First-principles data

At the DD-r2SCAN level, a Si–Li defect pair (Si_Ga–Li_Zn) in IGZO (P2/m) (cation-ordered structure, lowest-energy configuration for each charge state) (remark: the supercell may bias an open shell's anisotropy; not checked against measurements) shows a rate of change of the formation energy with equibiaxial tensile strain in (001), charge +1, Fermi level at the top of the valence band of 206 meV/% and a slope of defect formation energy vs. tensile strain, uniaxial stress along [100], charge +1, Fermi level at the valence band edge of 25 meV/%.
At the DD-r2SCAN level, a vacancy–N defect pair (v_O–N_O) in hexagonal lanthanum oxide (most stable configuration of each charge state) (remark: the supercell may bias an open shell's anisotropy; not checked against measurements) shows a rate of change of formation energy with (001) in-plane biaxial tensile strain at charge 0 of -127 meV/% and a ∂E_form/∂ε for [100] uniaxial loading with free lateral relaxation, tensile strain positive, charge 0 of -24 meV/%.
According to DD-r2SCAN, Tc on Hf's site in monoclinic HfO2 (P21/c) (in its lowest form at each charge) (remark: the supercell may bias an open shell's anisotropy; not checked against measurements) has a rate of change of formation energy with (001) in-plane biaxial tensile strain at charge 0 of 83 meV/% and a ∂E_form/∂ε for [100] uniaxial loading with free lateral relaxation, tensile strain positive, charge 0 of -3 meV/%.
According to HSE06, a H–F defect pair (Hᵢ–F_O) in α-quartz silica (P3₂21) (most stable configuration of each charge state) (remark: the pair may not be bound; not checked against measurements) has a rate of change of the formation energy with equibiaxial tensile strain in (001), charge -2, Fermi level at the top of the valence band of -52 meV/%, a rate of change of the formation energy with uniaxial-stress tensile strain along [100], q = -2, Fermi energy at the valence band edge, lowest value over orientations of -32 meV/% and a formation energy change per unit tensile strain under [100] uniaxial stress, highest value over orientations, q = -2, EF at the valence band maximum of -21 meV/%.
At the HSE06 level, Ti on Si's site in β-Si3N4 (P63/m) (in its lowest form at each charge) (remark: the supercell may bias an open shell's anisotropy; not checked against measurements) shows a rate of change of the formation energy with equibiaxial tensile strain in (001), charge -1, Fermi level at the top of the valence band of -172 meV/%, a rate of change of the formation energy with uniaxial-stress tensile strain along [100], q = -1, Fermi energy at the valence band edge, lowest value over orientations of -94 meV/% and a formation energy change per unit tensile strain under [100] uniaxial stress, highest value over orientations, q = -1, EF at the valence band maximum of -25 meV/%.
According to DD-r2SCAN, a Ti-for-Hf substitution (Ti_Hf) in hafnon (hafnium silicate) (most stable configuration of each charge state) (remark: the supercell may bias an open shell's anisotropy; not checked against measurements) has a rate of change of the formation energy with equibiaxial tensile strain in (001), charge -2, Fermi level at the top of the valence band of -102 meV/%, a rate of change of the formation energy with uniaxial-stress tensile strain along [100], q = -2, Fermi energy at the valence band edge, lowest value over orientations of -65 meV/% and a formation energy change per unit tensile strain under [100] uniaxial stress, highest value over orientations, q = -2, EF at the valence band maximum of -32 meV/%.
At the DD-r2SCAN level, a Co-for-Al substitution (Co_Al) in alpha-alumina (most stable configuration of each charge state) (remark: the supercell may bias an open shell's anisotropy; not checked against measurements) shows a rate of change of the formation energy with equibiaxial tensile strain in (001), charge +1, Fermi level at the top of the valence band of 80 meV/% and a slope of defect formation energy vs. tensile strain, uniaxial stress along [100], charge +1, Fermi level at the valence band edge of 28 meV/%.
At the HSE06 level, a N-for-O substitution (N_O) in cubic yttrium oxide (most stable configuration of each charge state) (remark: the supercell may bias an open shell's anisotropy; not checked against measurements) shows a min. slope of formation energy vs. (001) biaxial tensile strain across orientational variants of the defect, charge 0 of -34 meV/%, a (dE_f/dε_∥)_max over orientations, (001) biaxial strain, tension positive, q = 0 of -17 meV/%, a minimum ∂E_form/∂ε over orientations, uniaxial tension along [110] with lateral relaxation, charge state 0 of -30 meV/% and a strain derivative of the defect formation energy for uniaxial stress along [110] (tensile strain positive), charge state 0, maximum over defect orientations of 4 meV/%.
According to HSE06, an Al-for-Ge substitution (Al_Ge) in quartz-type germanium dioxide (most stable configuration of each charge state) (remark: the supercell may bias an open shell's anisotropy; not checked against measurements) has a rate of change of the formation energy with equibiaxial tensile strain in (001), charge +1, Fermi level at the top of the valence band of -8 meV/%, a rate of change of the formation energy with uniaxial-stress tensile strain along [100], q = +1, Fermi energy at the valence band edge, lowest value over orientations of -5 meV/% and a formation energy change per unit tensile strain under [100] uniaxial stress, highest value over orientations, q = +1, EF at the valence band maximum of 2 meV/%.
According to r²SCAN, a Cr-for-Mg substitution (Cr_Mg) in rock-salt magnesium oxide (most stable configuration of each charge state) (remark: the supercell may bias an open shell's anisotropy; not checked against measurements) has a minimum dE_f/dε over defect orientations for biaxial tensile strain in the (001) plane, q = +2, EF at the VBM of -20 meV/%, an upper bound over defect orientations of the formation energy change per unit tensile biaxial strain in the (001) plane, charge +2, Fermi level at VBM of -10 meV/%, a rate of change of the formation energy with uniaxial-stress tensile strain along [110], q = +2, Fermi energy at the valence band edge, lowest value over orientations of -9 meV/% and a formation energy change per unit tensile strain under [110] uniaxial stress, highest value over orientations, q = +2, EF at the valence band maximum of -5 meV/%.
At the r²SCAN level, a Bi-for-Ga substitution (Bi_Ga) in monoclinic gallium oxide (most stable configuration of each charge state) (remark: the supercell may bias an open shell's anisotropy; not checked against measurements) shows a rate of change of the formation energy with equibiaxial tensile strain in (001), charge +1, Fermi level at the top of the valence band of -227 meV/% and a slope of defect formation energy vs. tensile strain, uniaxial stress along [100], charge +1, Fermi level at the valence band edge of -37 meV/%.
At the HSE06 level, a Mn-for-Hf substitution (Mn_Hf) in HZO (Pc) (atomically ordered alloy, global-minimum geometry for each charge state q) (remark: the supercell may bias an open shell's anisotropy; not checked against measurements) shows a rate of change of the formation energy with equibiaxial tensile strain in (001), charge -2, Fermi level at the top of the valence band of -60 meV/% and a slope of defect formation energy vs. tensile strain, uniaxial stress along [100], charge -2, Fermi level at the valence band edge of 23 meV/%.